Simulation summary

Calculations on an O atom (bonded to 2 W at 2.19 to 2.20 Å and 2 Hf at 2.23 to 2.25 Å; 2.6 Å from the defect's centre; 1.6 Å into the orthorhombic Hf0.5Zr0.5O2 from the electrode's outer plane that the polarization points away from) at an O vacancy (1.4 Å outside the electrode's outer plane that the polarization points away from) in a stack of W(001)/Hf₀.₅Zr₀.₅O₂ (orthorhombic)/W(001) + 6.0 O/nm² with r²SCAN ΔSCF (remark: atoms' shifts narrowly missed their lab check; one small model of the interface; the stack has a lower, rebuilt form; atoms move off their sites; the defect has rebonded away from its first site; the shift's zero is unsure by a few tenths of an eV) yield an O 1s XPS shift relative to the mean line of pristine orthorhombic-phase Hf₀.₅Zr₀.₅O₂, 3 to 5.5 Å from the metal of -0.30 eV.

With HSE06 ΔSCF on r²SCAN geometries, we obtain for lanthanum at the hafnium position paired with tungsten at the hafnium position (La_Hf–W_Hf) in m-hafnium dioxide (charge +1, atom: O with 1 W at 1.89 Å and 2 Hf at 2.21 to 2.24 Å, 1.9 Å from the defect) (remark: such values missed their lab check) an O 1s core-level shift relative to the same site in the perfect crystal of 1.13 eV and an O 1s core-level shift with respect to the site-averaged pristine bulk value of 0.87 eV.

Calculations on an O atom (neighbours In at 2.06 Å (which has 5 O), In at 2.12 Å (6 O), In at 2.15 Å (6 O); 3.86 Å from the defect) at an O vacancy (charge +2; the missing O was bonded to 4 In; nearest metals In at 2.1 Å, In at 2.1 Å, In at 2.6 Å, In at 3.0 Å and In at 3.5 Å) in a-In₂O₃ with LAK ΔSCF on r²SCAN geometries (remark: not checked against measurements; a learned potential made the glass; without the cell's charged background, about 0.2 eV higher per unit of positive charge) yield an O 1s core-level binding energy shift relative to the O average in the defect-free film of -0.31 eV.

With LAK ΔSCF on r²SCAN geometries, we obtain for an O atom (bonded to 1 Hf at 1.97 Å and 2 Mo at 2.03 to 2.09 Å; 3.4 Å from the defect's centre; 1.3 Å outside the electrode's outer plane) at Y on Hf's site (3.0 Å into the monoclinic HfO2(010) from the electrode's outer plane) in a stack of monoclinic HfO2(010) between Mo(110) electrodes with 5.6 more O per nm² (remark: atoms' shifts narrowly missed their lab check; one small model of the interface; atoms move off their sites; the shift's zero is unsure by a few tenths of an eV) an O 1s BE shift (zero at the mean line of defect-free monoclinic HfO₂(010), 3–5.5 Å from the metal) of -0.28 eV.

With HSE06 ΔSCF on r²SCAN geometries, we obtain for an O atom (of a hydroxyl; neighbours In at 2.24 Å (which has 6 O), In at 2.25 Å (5 O), Zn at 2.27 Å (5 O); H at 0.970 Å; 0.97 Å from the defect) at interstitial H (charge +1; as a hydroxyl; nearest metals In at 2.6 Å, In at 2.6 Å, Zn at 2.7 Å, Zn at 2.7 Å and In at 3.0 Å) in amorphous In-Ga-Zn-O (In:Ga:Zn = 5:1:6) (remark: a learned potential made the glass; without the cell's charged background, about 0.2 eV higher per unit of positive charge) an O 1s core-level binding energy shift relative to the O average in the defect-free film of 1.32 eV.

Calculations on an O atom (bonded to 1 Ga at 1.84 Å and 2 In at 2.15 to 2.18 Å; 5.1 Å from the defect's centre; 1.3 Å into the amorphous In3GaZn2O8 from the interface) at an O vacancy (charge 0; 1.1 Å into the amorphous In3GaZn2O8 from the interface) in a stack of a-Al₂O₃/a-In₃GaZn₂O₈ stack with HSE06 ΔSCF (remark: atoms' shifts narrowly missed their lab check; one small model of the interface; includes a wider rearrangement of the stack; atoms move off their sites) yield an O 1s core-level shift relative to the same atom in the defect-free structure of -0.05 eV.

With r²SCAN ΔSCF, we obtain for an O atom (neighbours Zn at 2.00 Å (which has 4 O), In at 2.11 Å (5 O), In at 2.19 Å (6 O), In at 2.41 Å (5 O); 3.24 Å from the defect) at an O vacancy (charge 0; the missing O was bonded to 3 In; nearest metals In at 1.7 Å, In at 1.8 Å, In at 2.1 Å, In at 3.5 Å and In at 3.8 Å) in indium zinc oxide (amorphous, 5 In per 1 Zn) (remark: not checked against measurements; a learned potential made the glass; it may ionize in a larger cell) an O 1s core-level binding energy shift relative to the O average in the defect-free film of 0.04 eV.

With RPBE ΔSCF on r²SCAN+rVV10 geometries, we obtain for an O atom (in C9H9O3Ru; bonded to C; O-C 1.14 Å) of the adsorbed product of the step Ru(dmbd)(CO)3 → C9H9O3Ru* + H* (Ru(dmbd)(CO)3 dissociates at a C-H bond of one of the diene's methyls; dmbd = 2,3-dimethylbutadiene) on Pt(111) surface with a 1/4 ML (2×2) oxygen overlayer in fcc hollow sites (areal coverage of 0.94 per square nanometer) (remark: not checked against measurements; the program warned about the relaxation's electronic state; the product may have lower forms) a ΔE_B(O 1s) with Φ of the adsorbate-free surface added, referenced to the O site bonded to C in gaseous Ru(2,3-dimethylbutadiene)(CO)₃ of -0.83 eV.

Calculations on an O atom (bonded to C; O-C 1.18 Å; one of 2 alike) of intact adsorbed dicobalt hexacarbonyl tert-butylacetylene on clean RuAl(110) surface (areal coverage of 1.00 per square nanometer) with RPBE ΔSCF on r²SCAN+rVV10 geometries (remark: not checked against measurements; partly dissociated, with a bond stretched by over 18%; at best metastable, as a reacted form is lower) yield a ΔE_B(O 1s) + Φ(adsorbate-free surface), relative to gaseous Co2(CO)6(HC≡CtBu), O bonded to C of -3.97 eV.

With r²SCAN ΔSCF, we obtain for oxygen at the carbon position paired with titanium at the silicon position (O_C–Ti_Si) in 4H-carborundum (4H polytype, charge 0, on the C site with 4 Si at 1.88 to 1.90 Å and the Si site with 4 C at 1.88 to 1.89 Å, atom: O with 2 Si at 1.69 Å and 1 Ti at 2.10 Å, part of the defect) (remark: such values missed their lab check; the ground state's spin is unsure) an O 1s BE shift referenced to the oxygen-on-carbon defect with charge +2 of -2.24 eV, an initial-state contribution to the O 1s core-level shift relative to substitutional O on the C site in charge state +2 of -2.92 eV and a final-state relaxation contribution to the O 1s BE shift (reference: O on the C sublattice at charge +2) of 0.68 eV.

Calculations on an O atom (neighbours Ga at 1.80 Å (which has 4 O), Ga at 1.82 Å (3 O); 2.64 Å from the defect) at an O vacancy (charge 0; the missing O was bonded to 1 In and 2 Ga; nearest metals Ga at 1.3 Å, Ga at 1.8 Å, In at 2.4 Å, Ga at 3.3 Å and Ga at 3.6 Å) in indium gallium oxide (amorphous, 1 In per 5 Ga) with LAK ΔSCF on r²SCAN geometries (remark: not checked against measurements; a learned potential made the glass) yield an O 1s core-level binding energy shift relative to the O average in the defect-free film of -1.22 eV.

Calculations on an O atom (neighbours Ga at 1.79 Å (which has 4 O), In at 2.11 Å (5 O), In at 2.12 Å (6 O)) in amorphous In-Ga oxide (In:Ga = 1:1) (defect-free, quenched sample 5) with LAK ΔSCF on r²SCAN geometries (remark: not checked against measurements; a learned potential made the glass) yield an O 1s core-level binding energy shift relative to the O average in the defect-free film of -0.12 eV.